crystal	symmetry	system	theory	ΔE<sub>sub</sub> [eV]
hexagonal NbMoB<sub>4</sub>	P6/mmm	Hf<sub>Nb</sub>, site fraction 1/4	PET-OMAD-S (machine-learned potential)	-0.9